formula	symmetry	case	theory	remark	result	experiment
α-TeO₂	-	vanadium incorporated on the Te sublattice, 1 in every 8 substituted	HSE06	doubtful	calculated largest E_g near the Fermi energy 2.889 eV	undoped TeO2 (α, P41212): optical gap 3.75 eV
CoPt2Ni3	P-3m1	(10-10) surface, 4.6 Å film	HSE06	-	calculated bandgap energy 0.00 eV	-